A (01$\bar{1}$5)-oriented surface of TiNb$_2$C$_2$ (R$\bar{3}$m) was studied in r2SCAN (remark: on (01−15), with the saddle 0.66 eV below the gas), where its r2SCAN activation energy for H$_2$O dissociation from the gas phase equals 0.00 eV.
Within r2SCAN, Mg2GeO4 (Fd-3m) is found to have a high-frequency dielectric constant ε$_∞$ (r2SCAN) of 3.17.